Calculated properties

[transition-state theory on rev-vdW-DF2//r2SCAN+rVV10] amorphous SiO2 film surface with an areal OH density of 4.1/nm², (cyclopentadienyl)tris(dimethylamido)hafnium adsorbed on a full inhibitor layer of HCOOH (bound by HCOOH + OH* → CHO2* + H2O; 4.1 per nm²), 1.45 nm² periodic slab, gas held at 10 Pa (remark: not checked against measurements; one patch of a glass that a learned potential made; the slab has a lower form; with estimated vibrations): log10 of the equilibrium fractional coverage by the intact molecule, ignoring reactions (250 °C) = -10.5
[LC-ωPBE-D3(BJ)/SMD//B3LYP-D4] attack of HF2⁻, accompanied by NH4⁺, that cleaves the Zr–O bond of Zr(OH)3-OZr(OH)3 (a molecular model of ZrO2) in water, 3 additional explicit water molecules, 1 M preassociated etchant, incoming ligand binds to the metal first (remark: this method missed its lab check; includes the metal's uptake of water; the metal may hold too few waters; forms with a further bridge, which can be much lower, were left out): Gibbs energy of the reactant complex relative to the separated reactants (25 °C) = -46.4 kJ/mol, Gibbs energy of the first transition state relative to the separated reactants (Zr-F forms, 25 °C) = -31.3 kJ/mol, Gibbs energy of the first intermediate relative to the separated reactants (with the bond whole and a new group other than water on the metal, 25 °C) = -97.6 kJ/mol, Gibbs energy of the second transition state relative to the separated reactants (2 H transfers, 25 °C) = -59.4 kJ/mol, Gibbs energy of the second intermediate relative to the separated reactants (with the bond whole and a new group other than water on the metal, 25 °C) = -87.3 kJ/mol, Gibbs energy of the third intermediate relative to the separated reactants (with the bond whole and a new group other than water on the metal, 25 °C) = -152.4 kJ/mol
[rev-vdW-DF2] reaction Ni(EtCp)* + H* → Ni* + EtCpH* on Ni-terminated δ-Ni2Si(100) (axes b < a < c), EtCpH: 1-ethylcyclopentadiene (remark: this method missed its lab check; the saddle is only one stage's, and another may be higher; DFT didn't follow the whole path): activation barrier from the separately adsorbed reactants = 0.74 eV
[transition-state theory on HSE06-D3(BJ)//r2SCAN+rVV10] a-Si3N4 slab terminated by NH2 (4.3 nm⁻²) and NH (4.3 nm⁻²), reaction N-[C4H8O]* + Ru(EtCp)(dmpd) → N-Ru(EtCp)* + [C4H8O]dmpd* (Ru(EtCp)(dmpd) = (2,4-dimethylpentadienyl)(ethylcyclopentadienyl)ruthenium) at a full inhibitor layer of butanal (bound by butanal → C4H8O*; 0.9 per nm²), 1.16 nm² periodic slab, gas held at 10 Pa (remark: not checked against measurements; crowded by its periodic images; from a constrained structure, not a true saddle; its edge-sharing tetrahedra may be unusually reactive; one patch of a glass that a learned potential made; the final products' energy is unknown; the slab has a lower form; with estimated vibrations): log10 of the net rate per site in s⁻¹, ignoring competing reactions (150 °C) = -69.4, log10 of the net rate per site in s⁻¹, ignoring competing reactions (250 °C) = -56.3, log10 of the net rate per site in s⁻¹, ignoring competing reactions (350 °C) = -47.4
[DD-PBE0] an interstitial H2 molecule in amorphous In-Ga oxide (In:Ga = 1:5), mean over sites beside voids (remark: a learned potential made the glass; not checked against measurements): lowest single-hop barrier (charge 0, H2 moves to another place) = 0.96 eV, lowest single-hop barrier (charge 0, from H2 to one H on metal and a hydroxyl) = 0.88 eV
[ωB97X-D3(BJ)] gaseous SiH2Et2⁺, doublet, cation of: diethylsilane: zero-point energy = 3.961 eV
[r2SCAN] underdense amorphous InGaZnO4 of density 4.75 g/cm³, O atom (bonded to 1 In, 1 Ga and 1 Zn; 3.38 Å from the defect) at interstitial H (charge +1; as a hydroxyl; nearest metals In at 2.6 Å, In at 2.6 Å, Zn at 3.7 Å, Zn at 3.7 Å and Zn at 3.8 Å) (remark: not checked against measurements; a learned potential made the glass; without the cell's charged background, about 0.2 eV higher per unit of positive charge; with the core hole its sign may differ): initial-state O 1s binding-energy shift (relative to its element's mean in the defect-free film) = 0.51 eV, initial-state O 1s binding-energy shift (relative to the same atom without the defect) = 0.79 eV
[PBEsol] S substituting for Mo at the (103)[010] symmetric tilt grain boundary in C11b MoSi2, one solute atom per 0.99 nm² (remark: not checked against measurements): Rice-Wang change in the work of separation per solute atom (negative if embrittling) (solute left where the cleavage finds it) = -4.72 eV
[PBE0-D3(BJ)] gas-phase reaction HfCl(OiPr)3 → HfCl(OiPr)2 + OiPr (remark: not checked against measurements): bond dissociation enthalpy at 298 K = 486.8 kJ/mol, reaction entropy at 298 K and 1 bar = 190 J/(mol K)
[optB88-vdW//r2SCAN+rVV10] clean C54-TiSi2(001) surface, reaction Mo(cht)(CO)3 → Mo(cht)(CO)2* + CO* (Mo(cht)(CO)3 = tricarbonyl(cycloheptatriene)molybdenum), in-plane cell area 1.57 nm² (remark: r2SCAN+rVV10 missed its lab check on barriers; a structure isn't fully relaxed; its electronic state is in doubt; other bonds change too; the slab has a lower form): transition-state energy (relative to the separated reactants) = -2.71 eV
[HSE06] N_O in amorphous In-Ga-Zn-O (In:Ga:Zn = 2:1:3), O site originally coordinated by two Zn (1.98, 2.08 Å) and two In (2.17, 2.22 Å), Fermi level at the CBM, relative to ½N2 and ½O2 (remark: a learned potential made the glass; not checked against measurements, and a related check on crystals missed; a single hole may be bound too weakly; one site in one model): formation energy (charge 0) = 4.88 eV
[LAK on r2SCAN geometries] amorphous In-Ga-Zn oxide (In:Ga:Zn = 2:1:1), O atom (bonded to 2 Ga and 1 Zn; to 1 In, 1 Ga and 1 Zn without the defect; 2.27 Å from the defect) at an O vacancy holding two H (charge +2; as one H on metal and a hydroxyl; the missing O was bonded to 1 In, 1 Ga and 2 Zn; nearest metals In at 1.8 Å, Zn at 2.0 Å, Zn at 2.2 Å, Ga at 2.4 Å and Zn at 3.6 Å) (remark: such values missed their lab check; a learned potential made the glass): quadrupole coupling C_Q of ¹⁷O = 3.66 MHz
[RPBE] O solute at an asymmetric (10 -9 -1 7)/(5 -11 6 7) boundary (θ = 22°) in HCP Ru, minimum-energy arrangement found, solute density 1.69 atoms nm⁻² (remark: not checked against measurements; the solute changed the boundary's structure): segregation energy from its most stable site in bulk Ru (negative if bound) (mean per solute atom) = -2.41 eV
[r2SCAN+rVV10] rearranged configuration of F-bearing a-HfO2 after HF adsorption at 3.3 molecules/nm², 1.20 nm² slab cell (remark: a rebuilt layer, which a real surface needn't reach; one patch of a glass that a learned potential made): mean Bader charge (added H bonded to 1 O) = 0.65 e, mean H-O bond length (added H bonded to 1 O) = 0.978 Å
[r2SCAN-D4//ωB97X-D3(BJ)] gas-phase dissociative ionization e⁻ + PH2(NHMe) → PH(NHMe) + H⁺ + 2 e⁻ (remark: not checked against measurements): thermochemical threshold energy at 0 K = 16.65 eV
[B2GP-PLYP-D3(BJ)//ωB97X-D3(BJ)] gas-phase dissociative ionization e⁻ + GeH(OMe) → GeH + OCH3⁺ (rearranged) + 2 e⁻ (remark: not checked against measurements): thermochemical threshold energy at 0 K = 11.00 eV